DFT results

NiCu6Al (P4/mmm) / PBEsol / lowest zone-center optical phonon frequency (negative if imaginary): 135.2 cm⁻¹
YAuO2 (P63/mmc), -1.5% [11-20] uniaxial strain / PBEsol / lowest zone-center optical phonon frequency (negative if imaginary): 23.75 cm⁻¹ / relative permittivity εr (electronic contribution, averaged over directions): 5.743 / static refractive index n(0) averaged over directions: 2.396
BaTiSe3 (barium titanium selenide) (P3m1) / PBEsol / lowest zone-center optical phonon frequency (negative if imaginary): 77.86 cm⁻¹
Cs4Cu2PBi (Amm2) / PBEsol / lowest zone-center optical phonon frequency (negative if imaginary): 34.54 cm⁻¹ / threshold energy for strong absorption (10 per micrometer): 1.569 eV / spectral reflectance at 589 nm: 35.56 % / refractive index at a wavelength of 589 nm: 3.573 / Im(ñ) at 589 nm: 1.126 / refractive index at a wavelength of 193 nm: 1.032
InYPo2 (R-3m) / PET-MAD-S 1.6 (machine-learned potential) / lowest zone-center optical phonon frequency (negative if imaginary): 41.69 cm⁻¹
Cd5SnSTeSe4 (Cm) / MACE-MPA-0 (machine-learned potential) / lowest zone-center optical phonon frequency (negative if imaginary): -41.85 cm⁻¹
Cs3NbO4 (I-42m) / PBEsol / lowest zone-center optical phonon frequency (negative if imaginary): 35.99 cm⁻¹ / relative permittivity εr (electronic contribution, averaged over directions): 2.930 / static refractive index n(0) averaged over directions: 1.712 / Δn (ne − no): 0.003
CsTlIn2Cl4 (P2/m) / r2SCAN / lowest zone-center optical phonon frequency (negative if imaginary): -73.03 cm⁻¹
V5CuFe4 (P4/mmm) / r2SCAN (remark: doubtful: it relaxed to a cell whose proportions differ from the given one's by over 8%) / lowest zone-center optical phonon frequency (negative if imaginary): 83.73 cm⁻¹
Ir7Ni2 (P-31m) / MACE-MPA-0 (machine-learned potential) / lowest zone-center optical phonon frequency (negative if imaginary): 86.96 cm⁻¹
GeIBr2 (C2/m) / PET-OMAD-S+D3(BJ) (machine-learned potential) / lowest zone-center optical phonon frequency (negative if imaginary): 17.10 cm⁻¹
Pb2GeBr6 (R-3m) / rVV10 / lowest zone-center optical phonon frequency (negative if imaginary): -29.57 cm⁻¹
La2Ag2ZnCd (P-3m1) / MACE-MPA-0 (machine-learned potential) / lowest zone-center optical phonon frequency (negative if imaginary): 37.21 cm⁻¹
HfMn2P2 (I4/mmm) / HSE06 / lowest zone-center optical phonon frequency (negative if imaginary): 120.3 cm⁻¹
Ti4CoGa3 (P4/mmm) / PBEsol / lowest zone-center optical phonon frequency (negative if imaginary): 68.64 cm⁻¹
K2NaSnOF5 (I4mm) / SevenNet-l3i5 (machine-learned potential) / lowest zone-center optical phonon frequency (negative if imaginary): -70.44 cm⁻¹
Nb6Mn7 (R-3m) / PET-OMat-S (machine-learned potential) / lowest zone-center optical phonon frequency (negative if imaginary): 73.04 cm⁻¹
PbCr2O5 (P21/m) / r2SCAN (remark: not the ground state) / lowest zone-center optical phonon frequency (negative if imaginary): 35.52 cm⁻¹
CBr3F (fluorotribromomethane) (Pnma), at 1.5 GPa / r²SCAN+D3(BJ) / lowest zone-center optical phonon frequency (negative if imaginary): 23.51 cm⁻¹
VMnFeAl (F-43m) / MACE-MPA-0 (machine-learned potential) / lowest zone-center optical phonon frequency (negative if imaginary): 211.0 cm⁻¹
ScPt2Zn (Fm-3m) / PET-MAD-S 1.6 (machine-learned potential) / lowest zone-center optical phonon frequency (negative if imaginary): 81.75 cm⁻¹
TiZr8 (P6/mmm) / PBEsol / lowest zone-center optical phonon frequency (negative if imaginary): 73.11 cm⁻¹
Ti2Mn4Al3 (P-3m1) / PET-OMat-S (machine-learned potential) / lowest zone-center optical phonon frequency (negative if imaginary): 138.4 cm⁻¹
V2CrIr2CuGa2 (P-4m2) / MACE-MPA-0 (machine-learned potential) / lowest zone-center optical phonon frequency (negative if imaginary): 29.56 cm⁻¹